Calculated properties

r2SCAN predicts that substitutional N on an O site with added H near the amorphous Al2O3/amorphous In3GaZn2O8 interface (z = 2.4 Å into amorphous In3GaZn2O8, with z = 0 at interface 1) (remark: one site in one model; includes a wider rearrangement of the stack; not checked against measurements) has a binding energy of H relative to a free H atom (positive if bound), charge state +3 before and after binding of 3.30 eV and a binding energy of H relative to a free H atom (positive if bound), charge state +2 before and after binding of 3.50 eV.
HSE06 gives (C_O + H) near the a-SiO2/a-InGaZnO4 interface (model 2) (z = 6.6 Å into amorphous InGaZnO4, with z = 0 at interface 1) (remark: one site in one model; includes a wider rearrangement of the stack; an unsure charge correction; the defect moves or rebonds away from this site; its depth differs with its charge; not checked against measurements) a binding energy of H relative to a free H atom (positive if bound), charge state +4 before and after binding of 2.72 eV.
HSE06 gives substitutional C on an O site with added H near the amorphous HfO2/amorphous In2O3 interface (z = 6.4 Å into amorphous In2O3, with z = 0 at interface 1) (remark: one site in one model; includes a wider rearrangement of the stack; an unsure charge correction; not checked against measurements) a binding energy of H relative to a free H atom (positive if bound), charge state +5 before and after binding of 4.37 eV and a binding energy of H relative to a free H atom (positive if bound), charge state +4 before and after binding of -1.05 eV.
HSE06 gives substitutional C on an O site with added H near the amorphous HfO2/amorphous InGaZnO4 interface (z = 6.7 Å into amorphous InGaZnO4, with z = 0 at interface 1) (remark: one site in one model; includes a wider rearrangement of the stack; the passivant doesn't stay bonded at the defect; an unsure charge correction; its depth differs with its charge; not checked against measurements) a binding energy of H relative to a free H atom (positive if bound), charge state +4 before and after binding of 2.09 eV.
r2SCAN gives C on Si's site with added H near the interface of nitrided SiO2 on the polar faces of 4H-SiC (4H-SiC (0001) Si-face/SiO2 after nitridation, interface 1, 3.2 Å into the 4H-SiC) (remark: one site in one model; the passivant doesn't stay bonded at the defect; not checked against measurements) a binding energy of H relative to a free H atom (positive if bound), charge state +1 before and after binding of 3.77 eV, a binding energy of H relative to a free H atom (positive if bound), charge state 0 before and after binding of 2.92 eV, an E_bind relative to an isolated H atom (Fermi energy at the 4H-SiC VBM, positive for exothermic binding) of 3.77 eV and an energy gain on capture of a neutral H atom from vacuum (Fermi level at the centre of the 4H-SiC gap, positive if exothermic) of 2.92 eV.
HSE06 gives a V_O–H pair near the Al2SiO5/GaN(0001) heterointerface (amorphous Al2SiO5 on GaN(0001) (Ga face), interface no. 1, 0.8 Å from the interface into the Al2SiO5) (remark: one site in one model; not checked against measurements) a binding energy of H relative to a free H atom (positive if bound), charge state +1 before and after binding of 3.47 eV and a H removal energy referenced to the free atom at EF = Ev + Eg of GaN (positive if bound) of 3.00 eV.
HISS predicts that a regular Ge-Ge bond with added H near the interface of GeO2 on Ge(001) (at a depth of 1.1 Å in the Ge from interface 1) (remark: one site in one model; the passivant doesn't stay bonded at the defect; the defect moves or rebonds away from this site; includes a wider rearrangement of the stack; not checked against measurements) has a binding energy of H relative to a free H atom (positive if bound), charge state 0 before and after binding of 2.00 eV, a hydrogen binding energy referenced to the free atom for a Fermi level in the middle of the germanium band gap (positive when bound) of 2.20 eV and an E_bind (isolated H atom reference, EF = E_CBM(Ge), > 0 if bound) of 2.66 eV.
r2SCAN predicts that N on Si's site with added H near the interface of SiO2 on Si0.75Ge0.25(001) strained to Si (3.8 Å from interface 1 on the Si0.75Ge0.25 side) (remark: one site in one model; the passivant doesn't stay bonded at the defect; not checked against measurements) has a binding energy of H relative to a free H atom (positive if bound), charge state 0 before and after binding of 2.92 eV, a binding energy with respect to free atomic hydrogen (positive if favorable) for a Fermi level at the Si0.75Ge0.25 valence band edge of 2.92 eV, a binding energy relative to an isolated H atom with the Fermi level at midgap of Si0.75Ge0.25 (positive = bound) of 2.84 eV and a H removal energy referenced to the free atom at EF = Ev + Eg of Si0.75Ge0.25 (positive if bound) of 2.55 eV.
r2SCAN gives N on Si's site with added H near the interface of pseudomorphic Si0.75Ge0.25 on Si(001) (0.3 Å from interface 1 on the Si0.75Ge0.25 side) (remark: one site in one model; the passivant doesn't stay bonded at the defect; not checked against measurements) a binding energy of H relative to a free H atom (positive if bound), charge state 0 before and after binding of 2.63 eV, a binding energy with respect to free atomic hydrogen (positive if favorable) for a Fermi level at the Si0.75Ge0.25 valence band edge of 2.63 eV, a binding energy relative to an isolated H atom with the Fermi level at midgap of Si0.75Ge0.25 (positive = bound) of 2.63 eV and a H removal energy referenced to the free atom at EF = Ev + Eg of Si0.75Ge0.25 (positive if bound) of 2.40 eV.
HSE06 predicts that V_O–H complex near the a-Al2O3/a-SiO2 interface (z = 2.6 Å into amorphous Al2O3, with z = 0 at interface 1) (remark: one site in one model; not checked against measurements) has a binding energy of H relative to a free H atom (positive if bound), charge state +1 before and after binding of 3.64 eV.
HSE06 gives C on O's site with added H near the interface of amorphous HfO2 on amorphous InGa3Zn2O8 (0.1 Å into the amorphous HfO2 from interface 1) (remark: one site in one model; includes a wider rearrangement of the stack; its depth differs with its charge; not checked against measurements) a binding energy of H relative to a free H atom (positive if bound), charge state +4 before and after binding of 1.70 eV, a binding energy of H relative to a free H atom (positive if bound), charge state +2 before and after binding of 2.35 eV and a binding energy of H relative to a free H atom (positive if bound), charge state +1 before and after binding of 3.60 eV.
HSE06 predicts that P on Si's site with added H near the interface of SiO2 on Si(001) (7.8 Å into the Si from interface 1) (remark: one site in one model; not checked against measurements) has a binding energy of H relative to a free H atom (positive if bound), charge state +1 before and after binding of 0.68 eV.
HISS predicts that As on Ga's site with added H near the interface of Al2O3 on cation-terminated In0.5Ga0.5As(001) (0.6 Å into the In0.5Ga0.5As from interface 1, its upper cation-terminated (001) face against Al2O3) (remark: one site in one model; the passivant doesn't stay bonded at the defect; includes a wider rearrangement of the stack; not checked against measurements) has a binding energy of H relative to a free H atom (positive if bound), charge state +1 before and after binding of 2.75 eV, a binding energy relative to an isolated H atom with the Fermi level at midgap of In0.5Ga0.5As (positive = bound) of 2.45 eV and a H removal energy referenced to the free atom at EF = Ev + Eg of In0.5Ga0.5As (positive if bound) of 2.36 eV.
HSE06 gives an N vacancy with added H near the interface of Si3N4 on the polar faces of GaN (1.4 Å into the GaN from interface 1, the Ga face, (0001), of GaN against Si3N4) (remark: one site in one model; the passivant doesn't stay bonded at the defect; the defect moves or rebonds away from this site; its depth differs with its charge; not checked against measurements) a binding energy of H relative to a free H atom (positive if bound), charge state +1 before and after binding of 2.44 eV and a binding energy of H relative to a free H atom (positive if bound), charge state 0 before and after binding of 3.28 eV.
HSE06 gives substitutional C on an O site with added H near the amorphous Al2O3/amorphous InGa3Zn2O8 interface (z = 1.0 Å into amorphous InGa3Zn2O8, with z = 0 at interface 1) (remark: one site in one model; includes a wider rearrangement of the stack; the passivant doesn't stay bonded at the defect; an unsure charge correction; not checked against measurements) a binding energy of H relative to a free H atom (positive if bound), charge state +3 before and after binding of 2.58 eV.
HSE06 predicts that Fe on Ga's site with added H near the interface of Al2O3 on GaN(0001) (3.4 Å from the Al2O3/Ga-face GaN(0001) interface (interface 1), on the GaN side) (remark: one site in one model; the passivant doesn't stay bonded at the defect; its depth differs with its charge; not checked against measurements) has a binding energy of H relative to a free H atom (positive if bound), charge state +1 before and after binding of 3.28 eV and a binding energy with respect to free atomic hydrogen (positive if favorable) for a Fermi level at the GaN valence band edge of 3.26 eV.